monoclinic Li<sub>5</sub>(O<sub>2</sub>)<sub>6</sub> (P2/m, #10) by HSE06 -> calculated E<sub>gap</sub> 0.00 eV
Fe2IrBe (Imma) by revTPSS -> average volume per atom 11.2 A^3/atom
trigonal Ga<sub>2</sub>SbAs<sub>3</sub> (P3m1, #156) by r2SCAN+rVV10 -> formation energy from the elements -0.26 eV/atom
hexagonal InHf<sub>3</sub>N<sub>5</sub> (P6<sub>3</sub>/mmc, #194) by r2SCAN -> magnetization M 0.00 Bohr magnetons per atom